Calculated properties

Si(100)-p(2×2) (clean, buckled dimers), O atom (bonded to C, and to Si of the surface) of intact adsorbed acetic acid, θ = 0.85 nm⁻² by r2SCAN on r2SCAN+rVV10 geometries => atoms-in-molecules (AIM) charge on O in the ground state -1.34 e, Bader charge of O with the core hole (hole charge included) -0.80 e, Bader electrons gained by the adsorbate upon core-hole creation (overestimates the charge transfer) 0.38
Mo(110) slab with a p(2×1) array of O adatoms in threefold-coordinated hollows (½ monolayer), surface Mo atom (bonded to 2 O and 10 Mo, and to O of the adsorbate; 1.1 Å below the adsorbate-free surface's top heavy atom) beside reacted CF3COOH (split into C2F3O2 (on Mo) and H (on Mo)), θ = 0.89 nm⁻² by RPBE ΔSCF on r2SCAN+rVV10 geometries (remark: its lab check passed, but had no case like this; other products may be lower) => Mo 3d5/2 binding energy (referenced to the Fermi level, calibrated to one measured line) 228.30 eV, Mo 3d5/2 binding energy shift relative to the substrate peak 0.41 eV
gas-phase EI fragmentation of Ir(allyl) giving [allyl]⁺ + Ir + 2e⁻ by PBE0-D3(BJ)//ωB97X-D3(BJ) (remark: not checked against measurements; includes a large, rough spin-orbit shift) => thermodynamic energy threshold E_thr at 0 K 11.19 eV
monoclinic indium gallium zinc oxide (#10), Rh_Ga center, Ga and Zn ordered in rows, charge +1, spin 1/2, about Cs symmetry, nucleus: Ga with 5 O at 1.85 to 2.19 Å, 3.4 Å from the atom with the most spin, mean of 2 alike by HSE (remark: the isotropic part lacks core polarization) => A_iso(⁶⁹Ga) 64.4 MHz, Ga-69 dipolar hyperfine constant A_dip (A∥ = A_iso + 2A_dip) 5.89 MHz
AlH3F/Ir(111) adsorption system by rev-vdW-DF2 (remark: a bond is so stretched that an adsorbate may be little more than its pieces) => sum of net atomic Bader charges over the adsorbate 0.91 e, work-function difference between the surface with and without the adsorbate, one adsorbate per 1.03 nm² 0.10 eV, harmonic ν_max of the adsorbate 1997 cm⁻¹
the gas-phase dissociation SnMe3Br → SnMe3 + Br by B2GP-PLYP-D3(BJ)//ωB97X-D3(BJ) (remark: not checked against measurements) => ΔE_diss(0 K) 3.72 eV
tetragonal (P4mm) BaTiO3(001) sandwiched between SrO-terminated SrRuO3(001) electrodes under short-circuit conditions, 17 cation planes thick, ending in TiO2, cubic perovskite SrRuO3 strained to fit the film, abrupt single-domain model, with Hf in place of all the outermost cations at its top interface, at the bottom electrode by spin-polarized r2SCAN+rVV10 on geometries relaxed without spin (remark: the same calculation in r2SCAN+rVV10 missed its lab check; includes any change in the interface's bonding) => change in the interfacial barrier EC − EF on ferroelectric switching (P away from minus toward the electrode) 0.82 eV
bare (0001)-oriented ruthenium surface, ordered monolayer of the phosphonic acid C11H25O3P (R-PO(OH)2 → RPO3H* + ½ H2, R = undecyl) by r2SCAN+rVV10 on rev-vdW-DF2 geometries (remark: this kind of calculation missed its lab check) => energetically most favorable coverage on a per-molecule basis (out of 3.17, 3.97 and 4.54) 4.54 molecules/nm²
the gas-phase dissociative ionization e⁻ + ZrCl2(OH)2 → ZrCl(OH)2 + Cl⁺ + 2 e⁻ by ωB97M-V//ωB97X-D3(BJ) (remark: not checked against measurements) => thermodynamic energy threshold E_thr at 0 K 18.04 eV
AlCl3 on hydroxylated m-HfO2 (-111) with 2.3 on-top OH, 2.3 bridging OH and 2.3 co-adsorbed H2O molecules per nm², adsorbed without dissociation, 0.76/nm² by ωB97M-V//r2SCAN+rVV10 (remark: not checked against measurements; counts from the monomer, though the vapour can be largely dimers; a bond of the surface opens) => adsorption energy (negative if bound) -3.04 eV
rupture of the Si–O linkage of SiF3-OSiH3 (a molecular model of SiO2) on attack by HF together with CH3COOH in water, 3 additional explicit water molecules, 1 M preassociated etchant, associative pathway by ωB97M-V/C-PCM//B3LYP-D4 (remark: this method missed its lab check) => ΔGRC relative to isolated reactants (T = 25 °C) 30.8 kJ/mol, first transition-state free energy with respect to infinitely separated reactants (silicon–fluorine bond formation and hydrogen transfer, 25 °C) 38.7 kJ/mol, relative free energy ΔG of the adduct IM1 at 25 °C (separated reactants taken as zero) 18.3 kJ/mol, Gibbs free energy change from the free reactants to the second transition state (formation of the Si–O bond and 2 hydrogen transfers) at 25 °C 28.0 kJ/mol, ΔG of the second intermediate vs. separated reactants (adduct, 25 °C) 2.9 kJ/mol, Gibbs free energy change from the isolated reactants to transition state 3 (silicon–oxygen bond scission) at 25 °C 31.7 kJ/mol
the reaction Al(CH3)3* + WCl5* → Al(CH3)3Cl* + WCl4* on W(110) by RPBE//rev-vdW-DF2 (remark: this method puts whole depositions too far uphill; a bond is so stretched that an adsorbate may be little more than its pieces) => ΔEr (each adsorbed species calculated separately) -0.83 eV